First-principles data

Ru2Ir9Co (space group P4/mmm), at 3 GPa by BLYP → average DOS within approximately ±0.4 eV of the Fermi level 1.032 states/eV per atom, spin polarisation in the vicinity of the Fermi level -1.01 %, largest atomic spin magnetic moment 0.611 μB
RhCo5Ni4 (space group P3m1), (0001)-plane biaxial strain: -0.75% by GGA-PBEsol → lattice constant a 2.480 Å, length of lattice vector c 20.09 Å, density 9.809 g/cm^3, average nearest-neighbor distance ⟨dNN⟩ 2.434 Å, minimum first-shell distance around Ni 2.430 Å, first-shell Ni bond distance (max.) 2.590 Å